Simulation summary

Calculations on RbNaCd3S4 (Cm) with r2SCAN+rVV10 yield an electron mass (at 22° from the normal to the ab plane) of 0.22 m_e, an electron mass (along b) of 0.24 m_e and an electron mass (at 3° from [10−1]) of 0.29 m_e.